DFT results

4H-SiC (P63mc), Os on Si's site, 4H polytype, charge +1, spin 1/2, on the quasi-cubic site of Si, about Cs symmetry, nucleus: Si with 4 C at 1.87 to 1.91 Å, 3.09 Å from the atom with the most spin, mean of 2 alike by PBEsol on HSE06 geometries => Voronoi spin population of the atom 0.019 electrons
surface reaction SiH(CH3)3_ads → SiH(CH3)2_ads + CH3_ads on Ir(111) with a F precoverage of 11.6 × 10¹⁴ atoms/cm², lateral cell area: 1.03 nm² by RPBE//rev-vdW-DF2 (remark: any barrier to entering the layer is left out; only an estimate, as no saddle converged) => transition-state level on the energy profile, with the gas-phase reactant as zero 0.43 eV
isolated slab with 6 metal-atom layers built from bulk P21/c Hf0.5Zr0.5O2 in the (001) orientation, Hf and Zr on alternating planes, 2×1 lateral cell, bare faces, 2 Sc_Hf + 1 V_O in each 53 Å² cell, dopants at the film centre by r²SCAN+rVV10 (remark: not checked against measurements) => mean CN_eff(Sc) 5.5, average Sc bond length 2.095 Å, average Bader charge of Sc 2.09 e, distance between the two closest Sc atoms 3.56 Å, shortest Sc–V_O distance 2.14 Å, average change in the vectors between bonded atoms far from any dopant 0.14 Å
the reaction Ni(EtCp)2* → Ni(EtCp)* + (EtCp)* on Ni/Si-terminated NiSi(111) precovered with 1.3 (EtCp) per nm², 1.54 nm² cell by RPBE//rev-vdW-DF2 (remark: DFT didn't follow the whole path) => transition-state energy relative to the adsorbed reactant 1.53 eV, reverse activation barrier from the separately adsorbed products 3.27 eV
IrAl (No. 221), tantalum diffusion via vacancies, substitutional on the Ir site, paired with V_Ir by PBEsol on r²SCAN geometries => local magnetic moment on Ta in the most stable configuration 0 Bohr magnetons
Hacac* → acac* + H* on the Co/Si-terminated CoSi2(110) surface, Hacac: acetylacetone (enol), acac: acetylacetonate by harmonic transition-state theory on r²SCAN+rVV10//rev-vdW-DF2 (remark: the same calculation in rev-vdW-DF2 missed its lab check on barriers) => log10 of the forward rate coefficient in s⁻¹ at 200 °C 8.7, log10 of the forward rate coefficient in s⁻¹ at 300 °C 9.5, log10 of the forward rate coefficient in s⁻¹ at 400 °C 10.2, log10 of the backward rate constant in site⁻¹ s⁻¹ at 300 °C and unit coverages 3.8, log10 of the reactive sticking coefficient at 300 °C 0.0
amorphous In-Ga-Zn oxide (In:Ga:Zn = 1:3:6), Ga atom (bonded to 4 O at 1.80 to 1.87 Å), defect-free, quenched sample 6 by HSE06 on r²SCAN geometries (remark: such values missed their lab check; a learned potential made the glass) => quadrupole interaction constant C_Q of the ⁷¹Ga nucleus 19.5 MHz
dissociative electron attachment to HfCl3N(SiMe3)2 in the gas phase yielding the HfCl3⁻ anion and the neutral •N(SiMe3)2 radical, hmds: bis(trimethylsilyl)amido by B2GP-PLYP-D3(BJ)//ωB97X-D3(BJ) (remark: not checked against measurements) => thermodynamic energy threshold E_thr at 0 K 3.97 eV